DFT results

r2SCAN+rVV10 shifted to the HSE06 gap predicts that PbGeTe2 (R-3m) has an ordinary index n_o at 589 nm (E ⊥ c) of 5.45 and a n (E ∥ c, λ = 589 nm) of 5.44.
r2SCAN meta-GGA predicts that Ti12In3Al (P4/mmm) has an Al 3p orbital occupancy per atom of 2.7 and an Al 3p-band center vs. E_F (occupied states) of -2.38 eV.
r2SCAN meta-GGA predicts that thallium(I) dihydrogen phosphite (TlH2PO3) (Pna21) has a hole effective mass along the c axis of 2.1 mₑ, a m*_h,a of 3.0 mₑ and a hole effective mass along [010] of 4.0 mₑ.
r2SCAN meta-GGA gives Sc5MgCu4 (P4/mmm) (remark: metallic, and in good metals electrons carry most of the heat) a bulk modulus divided by modulus of rigidity of 1.86, a longitudinal wave velocity of 5.42 km/s, a transverse speed of sound of 3.03 km/s, a mean sound velocity v_m of 3.37 km/s, a Debye temperature (Θ_D) of 381 K and a minimum lattice thermal conductivity of 0.92 W/m-K.
r2SCAN+U+rVV10 gives TlYFeCl6 (C2) a magnetization of 0.18 T.
r2SCAN meta-GGA predicts that Mg2HfFeRh4 (P4/mmm) has a N_5d(E_F) of Hf in states/(eV·Hf atom) of 0.26, a N_3d(E_F) of Fe in states/(eV·Fe atom) of 0.19 and a N_4d(E_F) of Rh in states/(eV·Rh atom) of 0.12.
r2SCAN with spin–orbit coupling gives Cs2RbKV2O7 (C2/m) a valence-band spin splitting of 0.00 meV, a valence-band spin-splitting constant of 0.00 eV Å, a conduction-electron spin splitting of 0.00 meV and a spin-splitting parameter α of the conduction band of 0.00 eV Å.
r2SCAN meta-GGA predicts that Pt12InSb3 (Fmm2) has an electronic density of states N(E_F) with SO coupling of 0.34 per eV per atom.